Simulation summary

DFT (r2SCAN) gives Ba at the Si position in alpha-silicon nitride (6c Wyckoff site, 4 N neighbors, mean distance 1.74 Å) a barium Bader net charge at a total defect charge of 0 of 1.43 e and a barium Bader net charge at a total defect charge of -2 of 1.41 e.